At the PBEsol on r2SCAN+rVV10 geometries level, a shorted capacitor of polar (Pca21) Hf0.5Zr0.5O2 (001) on Ti-ended TiN(111) and under Ir(111) (8 cation planes thick, ordered alloy, rock-salt TiN and fcc Ir strained to fit the film, abrupt single-domain model, polarization counted from cubic fluorite, polarized away from the top interface) (remark: not checked against measurements; the top electrode is strained by up to 6.9%; the film became distorted at an interface) shows an out-of-plane electric field in the film (negative when opposite to the polarization) of -8.1 MV/cm.

At the r2SCAN+rVV10 level, (001)-oriented polar orthorhombic ZrO<sub>2</sub> (space group Pca2_1) between short-circuited (110)-oriented molybdenum electrodes (ferroelectric thickness 10 cation layers, mismatch strain applied to the bcc Mo metal, abrupt junctions, one domain, P referred to centrosymmetric cubic fluorite) (remark: not checked against measurements) shows an out-of-plane electric field in the film (negative when opposite to the polarization) of -0.1 MV/cm.

According to LDA on r2SCAN+rVV10 geometries, (001)-oriented polar orthorhombic Hf<sub>0.5</sub>Zr<sub>0.5</sub>O<sub>2</sub> (space group Pca2_1) between short-circuited (110)-oriented tungsten electrodes (8 cation planes thick, ordered alloy, bcc W strained to fit the film, single domain, polarization counted from cubic fluorite, with Ge in place of all the outermost cations at its top interface, polarized toward the top interface) (remark: not checked against measurements; an interface reacted) has an out-of-plane electric field in the film (negative when opposite to the polarization) of -0.1 MV/cm.

At the LDA on r2SCAN+rVV10 geometries level, a shorted capacitor of tetragonal (P4mm) PbTiO3 (001) between Au(001) electrodes (16 cation planes thick, ending in TiO2 below and PbO above, fcc Au strained to fit the film, abrupt single-domain model, polarized toward the top interface, reached by spontaneous reversal from the opposite polarity) (remark: not checked against measurements; the electrode is strained by up to 5.7%; a band edge may be pinned at the Fermi level) shows an out-of-plane electric field in the film (negative when opposite to the polarization) of -2.1 MV/cm.

At the PBEsol on r2SCAN+rVV10 geometries level, (111)-oriented polar orthorhombic HfO<sub>2</sub> (space group Pca2_1) between short-circuited (0001)-oriented ruthenium electrodes (6 cation planes thick, hcp Ru strained to fit the film, abrupt single-domain model, polarization counted from cubic fluorite, with 1/2 O added for each outermost cation at its top interface, polarized away from the top interface) (remark: not checked against measurements) shows an out-of-plane electric field in the film (negative when opposite to the polarization) of -2.0 MV/cm.

According to LDA on r2SCAN+rVV10 geometries, (001)-oriented polar orthorhombic Hf<sub>0.5</sub>Zr<sub>0.5</sub>O<sub>2</sub> (space group Pca2_1) between short-circuited (111)-oriented iridium electrodes (8 cation layers thick, ordered alloy, fcc Ir strained to match the film, abrupt interfaces, single domain, polarization relative to cubic fluorite) (remark: not checked against measurements; the electrode is strained by up to 6.7%) has an out-of-plane electric field in the film (negative when opposite to the polarization) of 2.4 MV/cm.

At the LDA on r2SCAN+rVV10 geometries level, a shorted capacitor of wurtzite ZnO (0001) between C-ended TaC(111) electrodes (8 cation planes thick, rock-salt TaC strained to fit the film, abrupt single-domain model) (remark: not checked against measurements; carriers spilled into the film in r2SCAN+rVV10, so barriers and fields reflect a pinned band edge, not the interface) shows an out-of-plane electric field in the film (negative when opposite to the polarization) of 7.9 MV/cm.

At the RPBE on r2SCAN+rVV10 geometries level, a shorted capacitor of polar (Pca21) ZrO2 (111) between Ru(0001) electrodes (6 cation planes thick, hcp Ru strained to fit the film, abrupt single-domain model, polarization counted from cubic fluorite, with 1/2 O removed and 1/2 F added for each outermost cation at its top interface, polarized away from the top interface) (remark: not checked against measurements) shows an out-of-plane electric field in the film (negative when opposite to the polarization) of 2.9 MV/cm.

At the PBEsol on r2SCAN+rVV10 geometries level, a shorted FeCAP made of (001)-oriented Pca21 Hf<sub>0.5</sub>Zr<sub>0.5</sub>O<sub>2</sub> and (111)-oriented, nitrogen-terminated ZrN electrodes (t<sub>FE</sub> = 8 cation layers, ordered cations, B1-ZrN strained to the FE lattice, abrupt monodomain model, P vs. cubic fluorite) (remark: not checked against measurements; the electrode is strained by up to 6.7%; an electrode reconstructed) shows an out-of-plane electric field in the film (negative when opposite to the polarization) of 2.6 MV/cm.

At the RPBE on r2SCAN+rVV10 geometries level, a short-circuited CoSi<sub>2</sub>(001)/Hf<sub>0.5</sub>Zr<sub>0.5</sub>O<sub>2</sub>(001)/CoSi<sub>2</sub>(001) capacitor with a ferroelectric Pca2_1 film and Si-terminated electrodes (8 cation planes thick, ordered alloy, fluorite-type CoSi2 strained to fit the film, abrupt single-domain model, polarization counted from cubic fluorite, with 1/2 F added for each outermost cation at its top interface, polarized away from the top interface) (remark: not checked against measurements; the electrode is strained by up to 5.1%; an electrode reconstructed) shows an out-of-plane electric field in the film (negative when opposite to the polarization) of 0.2 MV/cm.

According to TASK on r2SCAN+rVV10 geometries, a shorted capacitor of polar (Pca21) Hf0.5Zr0.5O2 (001) between RuAl(110) electrodes (8 cation planes thick, ordered alloy, CsCl-type RuAl strained to fit the film, abrupt single-domain model, polarization counted from cubic fluorite, with 1/2 O removed and 1/2 F added for each outermost cation at its top interface, polarized toward the top interface) (remark: not checked against measurements) has an out-of-plane electric field in the film (negative when opposite to the polarization) of 3.3 MV/cm.

According to RPBE on r2SCAN+rVV10 geometries, the short-circuited Rh/PbZr<sub>0.5</sub>Ti<sub>0.5</sub>O<sub>3</sub>/Rh heterostructure (tetragonal P4mm film, all layers (001)-oriented) (16 cation planes thick, ending in (Zr,Ti)O2 below and PbO above, ordered alloy, fcc Rh strained to fit the film, single domain, polarized away from the top interface) (remark: not checked against measurements; the electrode is strained by up to 6.0%; an interface reacted) has an out-of-plane electric field in the film (negative when opposite to the polarization) of -1.4 MV/cm.

According to r2SCAN+rVV10, a shorted capacitor of polar (Pca21) HfO2 (001) between C-ended TiC(111) electrodes (8 cation planes thick, rock-salt TiC strained to fit the film, single domain, polarization counted from cubic fluorite) (remark: not checked against measurements; an electrode reconstructed; an interface reacted) has an out-of-plane electric field in the film (negative when opposite to the polarization) of 6.8 MV/cm.

According to PBEsol on r2SCAN+rVV10 geometries, a wurtzite-type AlN(0001) capacitor with Ti-terminated TiN(111) electrodes at zero bias (8 cation planes thick, rock-salt TiN strained to fit the film, abrupt single-domain model, with 1 N added for each outermost cation at its top interface, polarized toward the top interface) (remark: not checked against measurements) has an out-of-plane electric field in the film (negative when opposite to the polarization) of 4.9 MV/cm.

At the TASK on r2SCAN+rVV10 geometries level, a Pca2_1 Hf<sub>0.5</sub>Zr<sub>0.5</sub>O<sub>2</sub>(111) ferroelectric capacitor with Rh(111) electrodes under short-circuit boundary conditions (6 cation planes thick, ordered alloy, fcc Rh strained to fit the film, abrupt single-domain model, polarization counted from cubic fluorite, with 1/2 N added for each outermost cation at its top interface, polarized away from the top interface) (remark: not checked against measurements) shows an out-of-plane electric field in the film (negative when opposite to the polarization) of -3.6 MV/cm.

At the RPBE on r2SCAN+rVV10 geometries level, (001)-oriented polar orthorhombic ZrO<sub>2</sub> (space group Pca2_1) between short-circuited (110)-oriented tungsten electrodes (8 cation planes thick, bcc W strained to fit the film, abrupt single-domain model, polarization counted from cubic fluorite, with 1/2 N added for each outermost cation at its top interface, polarized away from the top interface) (remark: not checked against measurements) shows an out-of-plane electric field in the film (negative when opposite to the polarization) of 2.3 MV/cm.